First-principles data

Task: estimate the DFT (PBEsol) result for MnRh2In (P4/mmm) (-1% biaxial strain in the (001) plane).
Answer: volume 14.7 Å³ per atom

Q: What does DFT-LDA give for In3GaN3Sb (P3m1, No. 156) (remark: doubtful: it includes the strain energy of another functional's geometry)?
A: The formation energy is -0.12 eV per atom.

Task: estimate the vdW-DF-cx result for inverse perovskite Sc3InN (+1% uniaxial strain parallel to [001]).
Answer: calculated band gap 0.00 eV

Task: estimate the HSE06 hybrid DFT result for K3AsP2 (C2/c, No. 15) (uniaxial [100] strain of +1.6%, laterally clamped) (remark: doubtful).
Answer: hole mass (harmonic mean over directions) 2.116 m_e

Task: estimate the HSE06+D3 result for C2N4O4Te3 (C2/c, No. 15).
Answer: calculated smallest direct gap 1.339 eV

Task: estimate the rigid-ion Morse (force field) result for Sr2SnO4 (P4_2/ncm, No. 138) (+1.2% isotropic strain within the (001) plane).
Answer: volume 15.2 Å³ per atom

Task: estimate the SevenNet-l3i5 (machine-learned potential) result for PbZn2O3 (Immm) (on the lattice of BaZn2O3).
Answer: bulk modulus 94 GPa

Q: What does HSE06 hybrid DFT give for Cs6H2ClF3 (Cm)?
A: The bulk modulus is 14 GPa.

Q: What does PET-OMat-S (machine-learned potential) give for W2ZrPd4Ge2Si2 (Immm, No. 71)?
A: The volume is 15.7 Å³ per atom.

Q: What does DFT (PBEsol) give for FeCoB2 (P2_1/m, No. 11) (ordered P21/m structure with 40% unlike-atom pairs)?
A: The volume is 7.6 Å³ per atom.

Q: What does r2SCAN meta-GGA give for BaIrRhO6 (P-31c, No. 163)?
A: The density of states within about 0.4 eV of the Fermi level is 0.553 states/eV per atom and the energy relative to the P312 order is -0.279 meV/atom.

Q: What does r2SCAN meta-GGA give for Ga4C3 (R-3m, No. 166) (at the lattice parameters of Al4C3)?
A: The mean distance to the nearest neighbour is 1.957 Å and the mean distance from the Ga site to its 4 nearest neighbours is 2.058 Å.

Task: estimate the HSE06 hybrid DFT result for GeAsSe (Pnna, No. 52).
Answer: calculated band gap 2.28 eV

Task: estimate the GAM result for In4AlP4Sb (Imm2, No. 44) (at the lattice parameters of In4AlAs4Sb).
Answer: calculated band gap 0.00 eV

Task: estimate the HSEsol result for CaInSbSe (R3m, No. 160).
Answer: calculated band gap 1.10 eV

Q: What does HSE06 hybrid DFT give for TiFe2Zn (P4/mmm, No. 123) (at the lattice parameters of TiFe2Cd) (remark: doubtful)?
A: The calculated band gap is 0.00 eV.